Crystal	Symmetry	Theory	Result
MgTcF6	P-31c	r²SCAN	energy above hull 10 meV/atom; cohesive energy 4.65 eV/atom; density 3.95 g/cm³
In₄PtNi	P4/mmm	r²SCAN	width of hyperbolic range 0.00 eV; mean interband ε2 from 800 to 2500 nm 21